MnPt (space group #123) was studied in DFT-PBEsol (remark: doubtful: the run may have ended in a false, metastable or unconverged electronic or spin state), where its electronic density of states near the Fermi level (within about 0.4 eV) equals 0.654 states/eV per atom.

Co6NbTi5 (space group #71) was studied in hybrid DFT (HSE06), where its electronic density of states near the Fermi level (within about 0.4 eV) equals 0.464 states/eV per atom.

Within hybrid DFT (HSE06), vanadium replacing Zr (12-fold site) in Zr5Te4 (space group #87) (1 of 15 replaced) is found to have an electronic density of states near the Fermi level (within about 0.4 eV) of 0.475 states/eV per atom.

As substituting for Si in Co2CuSi2 (space group P4/mbm) (1 in 12) was studied in DFT-PBEsol, where its electronic density of states near the Fermi level (within about 0.4 eV) equals 0.348 states/eV per atom.